[r²SCAN] Ca-Ir-In compound Ca2IrIn3 in P6_3/mmc: average interband ε₂ between 800 and 2500 nm = 23
[r²SCAN] calcium nickel boride CaNi12B6 in R-3m: average interband ε₂ between 800 and 2500 nm = 42
[r²SCAN] FeCo2Pt in I4/mmm: average interband ε₂ between 800 and 2500 nm = 38
[r²SCAN] Zr4CuInC2 in P-6m2: average interband ε₂ between 800 and 2500 nm = 35
[r²SCAN] Y6C2Se2S in C2/m: average interband ε₂ between 800 and 2500 nm = 12
[r²SCAN] yttrium nickel indium silicide Y3NiIn3Si2 in P-62m: average interband ε₂ between 800 and 2500 nm = 19
[r²SCAN] RhNiLaSbP in P4/nmm: average interband ε₂ between 800 and 2500 nm = 26
[r²SCAN] LiIrAl2 in Fm-3m: average interband ε₂ between 800 and 2500 nm = 20
[r2SCAN+rVV10] BaLaRh in R-3m: average interband ε₂ between 800 and 2500 nm = 26
[r2SCAN+rVV10] yttrium gallium telluride Y6GaTe5 in C2/m: average interband ε₂ between 800 and 2500 nm = 6.7
[r²SCAN] Zr4Al2S in C2/m: average interband ε₂ between 800 and 2500 nm = 27
[r²SCAN] Nb4C2SbP in P-6m2: average interband ε₂ between 800 and 2500 nm = 39
[r²SCAN] yttrium rhodium phosphide YRh6P4 in P-6: average interband ε₂ between 800 and 2500 nm = 26
[r2SCAN+rVV10] barium magnesium silver antimonide BaMgAgSb2 in I-4m2: average interband ε₂ between 800 and 2500 nm = 9.2
[r2SCAN+rVV10] V2CTe2 in P-3m1: average interband ε₂ between 800 and 2500 nm = 26
[r²SCAN] Pd-Cu-In compound Pd3Cu2In2 in C2/m: average interband ε₂ between 800 and 2500 nm = 15